First-principles data

LiCdSeH (space group R-3m) by HSE06 hybrid DFT → computed smallest direct gap 2.924 eV
Cu2BiAlSe4 (space group I-42m), constrained to the Cu2TlAlSe4 lattice by HSE06 hybrid DFT → computed smallest direct gap 1.587 eV